* elementary step acac* + O* → CH$_3$C(O)CHC(CH$_2$)O* + OH* on the (100) surface of iridium, acac: acetylacetonate: RPBE//rev-vdW-DF2 (remark: not checked against measurements) reaction energy (each species adsorbed separately) -0.23 eV
* reaction of adsorbed cyclo[CCCH$_2$CHCHCHCHCH] with adsorbed O to adsorbed cyclo[CCCH$_2$CHCCHCHCH] and OH on Rh(100): rev-vdW-DF2 (remark: not checked against measurements) reaction energy (each species adsorbed separately) 0.00 eV